Computed values

When phosphorus substituting for oxygen (P_{O}) in zircon-type ZrSiO₄ is calculated with HSE06 (remark: not checked against measurements), the highest stable charge is 7 e and the lowest stable charge is -1 e.
When an interstitial metal impurity, Sn, in hydrogenated amorphous Si with 10 at.% H (defect charge 0, energetically preferred site of each cell, arithmetic mean over cells) is calculated with r2SCAN+rVV10 on r2SCAN geometries (remark: not checked against measurements; a learned potential made the glass; the glass settled further in some cells), the solution energy (against bulk Sn) is 0.15 eV and the solution energy (against a free Sn atom) is -3.24 eV.
We ran transition-state theory with Eckart tunneling on r2SCAN-D4//ωB97X-D3(BJ) on gas-phase ligand exchange between SiH₃OCH₃ and AlH₃ to form SiH₄ and AlH₂(CH₃O) (remark: not checked against measurements; overstated, as the saddle lies below the reactants) and found that its log10 of the rate constant in cm³ molecule⁻¹ s⁻¹ (100 °C, high-pressure limit) is -9.3, its log10 of the rate constant in cm³ molecule⁻¹ s⁻¹ (200 °C, high-pressure limit) is -9.3, its log10 of the rate constant in cm³ molecule⁻¹ s⁻¹ (300 °C, high-pressure limit) is -9.4 and its log10 of the rate constant in cm³ molecule⁻¹ s⁻¹ (400 °C, high-pressure limit) is -9.7.
When an O atom (bonded to 2 In and 1 Ga at 1.85 to 2.13 Å) in In-Ga-Zn oxide (amorphous, 10:1:1 metal atomic ratio) (pristine, quenched model 6) is calculated with r²SCAN (remark: such values missed their lab check; a learned potential made the glass), the quadrupole coupling C_Q of ¹⁷O is 4.79 MHz and the field-gradient asymmetry η is 0.45.